Calculated properties

[a collision-limit estimate on ωB97M(2)//PBE0-D3(BJ)] gas-phase reaction V(NtBu)(OEt)3 → V(NtBu)(OEt)2 + OEt (remark: not checked against measurements): log10(k∞,max/s⁻¹) at 200 °C = -20.6, log10(k∞,max/s⁻¹) at 300 °C = -13.2, log10(k∞,max/s⁻¹) at 400 °C = -8.0
[r2SCAN ΔSCF on r2SCAN+rVV10 geometries] β-Si3N4(0001) with 6.0 NH2 and 6.0 NH per nm², N atom (in F4H2MoN; bonded to 2 H and Mo) of the adsorbed product of the step N-MoF5* + NH3 → N-MoF4(NH2)* + HF (earlier: MoF6 binds at N-H and loses F as HF), coverage 0.67 per nm² (remark: not checked against measurements; the product may have lower forms; less sure, as electrons probably drifted into a level that the hole pulls down): E_B(N 1s) − E_B(N 1s of N bonded to 3 H in gas-phase NH3) = -3.61 eV, final-state contribution to the N 1s core-level shift relative to N bonded to 3 H in gas-phase NH3 = -3.12 eV
[detailed balance with unit sticking on r2SCAN+rVV10//rev-vdW-DF2] Zn(C2H5)F on the (0001) surface of ruthenium (remark: the same calculation in rev-vdW-DF2 missed its lab check on binding energies): log10 k_des(200 °C) in s⁻¹ = -3.4, log10 k_des(300 °C) in s⁻¹ = 0.0, log10 k_des(400 °C) in s⁻¹ = 2.3
[PBEsol + Boltzmann transport with a constant mean free path] hexagonal Ge1 Nb3 S6 [P63/mcm, hexagonal], r2SCAN-optimized geometry (remark: not checked against measurements): transverse Lorentz-force magnetoresistance Δρ/ρ (mean over three axes, B × MFP = 100 T nm) = 2.0 %, transverse Lorentz-force magnetoresistance Δρ/ρ (mean over three axes, B × MFP = 1000 T nm) = 53 %, longitudinal orbital magnetoresistance Δρ/ρ at Bℓ = 100 T nm, averaged over three axes = 0.20 %, longitudinal orbital magnetoresistance Δρ/ρ at Bℓ = 1000 T nm, averaged over three axes = 1.2 %
[r2SCAN on r2SCAN+rVV10 geometries] amorphous InGaZnO4 with a surface OH density of 6.9 nm⁻², Zr atom (bonded to 3 N and 5 C, and to O of the surface) of intact adsorbed ZrCp(NMe2)3, areal coverage of 0.86 per square nanometer (remark: one small patch, and a learned potential made the glass; the surface is metastable, as it has a lower form; at best metastable, as a reacted form is lower): ground-state q_Bader(Zr) = 2.35 e, QTAIM charge of Zr in the presence of the core hole, including the hole's charge = 2.20 e, core-hole-induced increase in the adsorbate's Bader electron count (overestimates CT) = 0.25
[PBEsol on HSE06 geometries] alpha-quartz SiO2, vacancy–zirconium complex (V(O)–Zr(Si)), charge -1, spin 1/2, about C1 symmetry, nucleus: Si with 3 O at 1.68 Å, 2.66 Å from the atom with the most spin (remark: the isotropic part lacks core polarization): ²⁹Si isotropic hyperfine coupling constant = 60.3 MHz, b(²⁹Si) (A∥ = a + 2b) = -7.30 MHz
[scalar-relativistic PBE0] Li–N pair (neutral atoms, isolated), most stable electronic state found, E = 0 for the dissociated atoms (remark: not checked against measurements): interaction potential at an internuclear distance of 0.25 Å = 367.9 eV, interaction potential at an internuclear distance of 0.3 Å = 242.9 eV, interaction potential at an internuclear distance of 0.35 Å = 165.1 eV, interaction potential at an internuclear distance of 0.4 Å = 115.2 eV, interaction potential at an internuclear distance of 0.45 Å = 82.48 eV, interaction potential at an internuclear distance of 0.5 Å = 60.63 eV
[r2SCAN+rVV10] a shorted capacitor of polar (Pca21) Hf0.5Zr0.5O2 (001) between Ti-ended TiN(111) electrodes, 8 cation planes thick, ordered alloy, rock-salt TiN strained to fit the film, abrupt single-domain model, polarization counted from cubic fluorite, polarized from bottom to top, with one O vacancy between cation planes 7 and 8 from the bottom, on a site that is fourfold in the bulk, one per 79 Å², neutral cell, planes counted from the interface that the polarization points away from (remark: not checked against measurements; the film became distorted at an interface): Bader charge averaged over the cations in cation plane 1 = 2.19 e, Bader charge averaged over the cations in cation plane 2 = 2.67 e, Bader charge averaged over the cations in cation plane 3 = 2.67 e, Bader charge averaged over the cations in cation plane 4 = 2.67 e, Bader charge averaged over the cations in cation plane 5 = 2.67 e, Bader charge averaged over the cations in cation plane 6 = 2.64 e